Task: estimate the DFT-r2SCAN result for calcium aluminum rhodium oxide (Ca2AlRhO6) in P21/c.
Answer: mean Ca Bader volume 11.0 Å³, mean Al Bader volume 3.1 Å³, mean Rh Bader volume 9.9 Å³ and mean O Bader volume 11.9 Å³

Q: What does DFT-r2SCAN give for niobium cobalt germanide (Nb2Co3Ge) in P63/mmc?
A: The mean Nb Bader volume is 14.6 Å³, the mean Co Bader volume is 12.4 Å³ and the mean Ge Bader volume is 15.6 Å³.

Q: What does DFT-r2SCAN give for filled skutterudite YbCo4P12?
A: The mean Yb Bader volume is 14.1 Å³, the mean Co Bader volume is 10.2 Å³ and the mean P Bader volume is 14.9 Å³.

Task: estimate the DFT-r2SCAN result for iridium indium boride (Ir6InB5) in C2/m.
Answer: mean Ir Bader volume 17.0 Å³, mean In Bader volume 15.6 Å³ and mean B Bader volume 6.8 Å³

Q: What does DFT-r2SCAN give for Y3Ni2Zn4 intermetallic in C2/m?
A: The mean Y Bader volume is 15.9 Å³, the mean Ni Bader volume is 20.6 Å³ and the mean Zn Bader volume is 20.2 Å³.

Task: estimate the DFT-r2SCAN result for Ba8Pd3Pt2 intermetallic in C2/m.
Answer: mean Ba Bader volume 41.0 Å³, mean Pd Bader volume 42.5 Å³ and mean Pt Bader volume 44.7 Å³

Task: estimate the r²SCAN+rVV10 result for KBaAsS3 in P21/c.
Answer: mean K Bader volume 22.0 Å³, mean Ba Bader volume 26.0 Å³, mean As Bader volume 22.5 Å³ and mean S Bader volume 32.4 Å³

Q: What does DFT-r2SCAN give for yttrium chromium oxide (Y2CrO6) in C2/c?
A: The mean Y Bader volume is 12.5 Å³, the mean Cr Bader volume is 6.7 Å³ and the mean O Bader volume is 13.1 Å³.

Task: estimate the r²SCAN+U result for Rb2LaCeO4 in P2/m.
Answer: mean Rb Bader volume 25.1 Å³, mean La Bader volume 19.4 Å³, mean Ce Bader volume 18.8 Å³ and mean O Bader volume 16.8 Å³

Task: estimate the DFT-r2SCAN result for Hg in P6/mmm.
Answer: mean Hg Bader volume 27.1 Å³

Q: What does DFT-r2SCAN give for cesium rubidium rhenium oxide (Cs4RbReO6) in C2/m?
A: The mean Cs Bader volume is 32.5 Å³, the mean Rb Bader volume is 26.4 Å³, the mean Re Bader volume is 8.9 Å³ and the mean O Bader volume is 15.2 Å³.

Q: What does DFT-r2SCAN give for barium gold indium nitride (Ba8Au2InN) in Cmmm?
A: The mean Ba Bader volume is 43.5 Å³, the mean Au Bader volume is 52.1 Å³, the mean In Bader volume is 77.9 Å³ and the mean N Bader volume is 22.1 Å³.